| compound | symmetry | theory | magnetic moment [μB per atom] |
|---|---|---|---|
| La<sub>4</sub>BiO<sub>9</sub>S<sub>3</sub>H | Pm | r2SCAN meta-GGA | 0.0 |
| YZrSCl2 | C2/m | r2SCAN meta-GGA | 0.0 |
| Ca-Pt-Au compound CaPt<sub>2</sub>Au<sub>3</sub> | P6/mmm | r2SCAN meta-GGA | 0.0 |
| NbBaO<sub>2</sub>N | P3<sub>1</sub> | r2SCAN meta-GGA | 0.0 |
| ScHICl | Cmc21 | HSE06+D3 | 0.0 |
| NbIO<sub>6</sub> | R-3 | r2SCAN meta-GGA | 0.0 |
| Ag2BaSe2 | P-3m1 | r2SCAN+rVV10 | 0.0 |
| BiTaO<sub>4</sub> (bismuth tantalate) | P2<sub>1</sub>/c | r2SCAN meta-GGA | 0.0 |
| potassium sodium hydride K<sub>3</sub>NaH<sub>4</sub> | R-3m | r2SCAN+rVV10 | 0.0 |
| barium lead chloride Ba<sub>7</sub>PbCl<sub>16</sub> | Pmmm | r2SCAN+rVV10 | 0.0 |
| La3Ge | Pm-3m | r2SCAN meta-GGA | 0.0 |
| rubidium actinium sulfide RbAcS<sub>2</sub> | R-3m | r2SCAN+rVV10 | 0.0 |